DFT results

Compound  Space group  Method  E_form [eV atom⁻¹]
BeCN2  Pna21  r²SCAN+rVV10  -0.5
LiGaH4  I41/amd  r²SCAN  -0.1
Os4CeB4  P4_2/n  GGA-PBE  -0.4
Ga5CoTb  P4/mmm  GGA-PBE  -0.5
RhCuRb2I6  Fm-3m  r²SCAN+rVV10  -0.8
(NH4)2B4O7·H2O  C2  r²SCAN+rVV10  -1.5
CaZn(CO3)2  R-3  r²SCAN  -2.0
TaI3Br2  Pmmn  r²SCAN+D4  -0.7
MnMg2C2  P-3m1  r²SCAN+rVV10  0.3
NiK2P2  Cmcm  r²SCAN  -0.4
Fe3Ni3O8  R-3m  r²SCAN+U  -1.5
NaLiCrO4  Imma  r²SCAN  -2.1
Ni2K3O4  Cmcm  GGA-PBE  -1.2
K2NiMnCl6  P4/mmm  r²SCAN+U+rVV10  -1.7
Y2CI  P6_3/mmc  r²SCAN  -0.9
Np3CeO8  Cmmm  r²SCAN  -3.7
PdMnThSi2  P4_2/mmc  r²SCAN  -0.8
Al4Be2Pt5Lu3  Immm  r²SCAN  -1.1
Ca5Mn4O10  C2  r²SCAN+U  -2.6
barium hexafluoronickelate(IV)  R-3m  r²SCAN+rVV10  -2.8
LuHO  P4/nmm  r²SCAN  -2.5
yttrium oxyselenide  P-3m1  r²SCANh  -3.5
Re3Te2Cl5  I-4  r²SCAN+rVV10  -0.6
K6Si2O7  R-3  GGA-PBEsol  -2.2
Pd2F5  C2  r²SCAN  -1.4
MgNaKTe2  Ima2  GGA-PBE  -1.0
orthorhombic perovskite RhSmO3  -  GGA-PBE  -2.1
Mg2FeOsO6  R3  r²SCAN  -2.0
BaMn3O6  C2/m  r²SCAN  -2.3
PbMgCa  Pnma  r²SCAN  -0.6
SnYF7  P2_1  r²SCAN+rVV10  -3.5
S2O7I3Cl3  P1  r²SCAN+D4  -0.7